Simulation summary

[HSE06 hybrid DFT] cadmoselite (cadmium selenide), Hg substitutional on Cd, 1 in 18: computed width of the largest electronic gap close to EF = 1.425 eV, computed occupied-unoccupied gap = 1.425 eV [measured: undoped CdSe (α, P63mc): band gap 1.74 eV (298 K)]
[HSE06 hybrid DFT] hexagonal gallium(III) nitride, Re substitutional on Ga, 4.17% Re: computed width of the largest electronic gap close to EF = 2.457 eV, computed occupied-unoccupied gap = 0.759 eV [measured: undoped GaN (wurtzite, P63mc): band gap 3.4 eV (at Γ)]
[HSE06 hybrid DFT] BaPb2S3 in P-3m1: computed width of the largest electronic gap close to EF = 1.859 eV, computed occupied-unoccupied gap = 1.859 eV
[DSH] FrLiPo in P4/nmm: computed width of the largest electronic gap close to EF = 2.492 eV, computed occupied-unoccupied gap = 2.492 eV
[r2SCAN meta-GGA] scheelite-type BaWO4 in I41/a, Mg substituting for W, 12.5% Mg: computed width of the largest electronic gap close to EF = 2.913 eV, computed occupied-unoccupied gap = 1.414 eV
[DFT-LDA] alpha-tellurium dioxide, B substitutional on Te, 1 in 8: computed width of the largest electronic gap close to EF = 2.675 eV, computed occupied-unoccupied gap = 0.000 eV [measured: undoped TeO2 (α, P41212): optical gap 3.75 eV]
[DD-PBE0] B-type scandia: computed width of the largest electronic gap close to EF = 5.649 eV, computed occupied-unoccupied gap = 5.649 eV [measured: Sc2O3 (Ia-3): band gap 6.0 eV (approximate)]
[DFT-LDA] aluminum tetraoxycarbide (Al4CO4) in Cmc21: computed width of the largest electronic gap close to EF = 3.913 eV, computed occupied-unoccupied gap = 3.913 eV
[r2SCAN meta-GGA] ScIn4GaN6 in P3, neutral Ga-on-In antisite (site 1 of 2), 36-atom cell: computed width of the largest electronic gap close to EF = 1.229 eV, computed occupied-unoccupied gap = 1.229 eV
[r2SCAN+D4] In5Al3N8 in Pm, neutral In vacancy (site 1 of 4), 32-atom cell: computed width of the largest electronic gap close to EF = 0.438 eV, computed occupied-unoccupied gap = 0.438 eV
[HSE06 hybrid DFT] AcRhH6 in R-3m, Co substitutional on Rh, 1 in 4: computed width of the largest electronic gap close to EF = 3.129 eV, computed occupied-unoccupied gap = 3.129 eV
[HSE06 hybrid DFT] NbSi7N8O4 in P1, middle pair: computed width of the largest electronic gap close to EF = 2.508 eV, computed occupied-unoccupied gap = 2.054 eV, net spin magnetization integrated over the cell = 2 Bohr magnetons, maximum local spin moment = 0.486 Bohr magnetons, pair interaction energy (negative = attractive) = -0.359 eV
[HSE06 hybrid DFT] InGaAs2 in I-42m: computed width of the largest electronic gap close to EF = 0.713 eV, computed occupied-unoccupied gap = 0.713 eV [measured: Ga0.5In0.5As (alloy): band gap 0.8 eV (polycrystal, 100 K, direct, n = 5e16 to 2.5e18 cm-3, photoconductivity)]
[CAM-B3LYP] calcium tungsten oxide (CaWO4) in I41/amd: computed width of the largest electronic gap close to EF = 9.283 eV, computed occupied-unoccupied gap = 9.283 eV
[HSE06 hybrid DFT] Zn3AsCl3 in Pm, Ge substitutional on As, 1 in 4 (remark: doubtful: a hybrid seldom loses a moment, so this one has probably kept a false state from its start): computed width of the largest electronic gap close to EF = 0.957 eV, computed occupied-unoccupied gap = 0.000 eV, net spin magnetization integrated over the cell = 0.000 Bohr magnetons, maximum local spin moment = 0.000 Bohr magnetons
[DD-RSH-CAM] Ba2WMoO8 in I-4, N substituting for O (next to 1 W), 1 in 16 (remark: doubtful): computed width of the largest electronic gap close to EF = 4.119 eV
[HSE12s] Si2Se, neutral Si-on-Se antisite in a sheet, 24-atom cell: computed width of the largest electronic gap close to EF = 0.914 eV, computed occupied-unoccupied gap = 0.914 eV
[PBE0] rhombohedral perovskite potassium niobium oxide: computed width of the largest electronic gap close to EF = 4.564 eV, computed occupied-unoccupied gap = 4.564 eV
[WC] Sr2MgPoO6 in C2/m, neutral Po-on-Sr antisite, 30-atom cell: computed width of the largest electronic gap close to EF = 1.330 eV, computed occupied-unoccupied gap = 0.548 eV
[HSE06 hybrid DFT] LiTlSSe in C2, Te substitutional on S, 1 in 10: computed width of the largest electronic gap close to EF = 1.672 eV, computed occupied-unoccupied gap = 1.672 eV
[DD-RSH-CAM] ScAl5N6 in P-4m2, neutral N vacancy (site 2 of 3), 48-atom cell: computed width of the largest electronic gap close to EF = 2.475 eV, computed occupied-unoccupied gap = 0.000 eV
[HISS] Mg2SeI2, Cl substitutional on Se in a sheet, 1 in 9: computed width of the largest electronic gap close to EF = 3.818 eV, maximum local spin moment = 0.035 Bohr magnetons
[DFT (PBEsol)] Cd6S5Se in C222, P substituting for S (site 2 of 3), 1 in 10: computed width of the largest electronic gap close to EF = 0.676 eV, computed occupied-unoccupied gap = 0.000 eV
[DD-r2SCANH] Al3PAsSb in C2221: computed width of the largest electronic gap close to EF = 1.949 eV, computed occupied-unoccupied gap = 1.949 eV